Computed values

According to HSE06 hybrid DFT, Tl₂S₃ (space group No. 36) has a theoretical minimum direct band gap of 1.31 eV, a theoretical band gap with SOC of 1.17 eV and a theoretical direct band gap with SOC of 1.21 eV.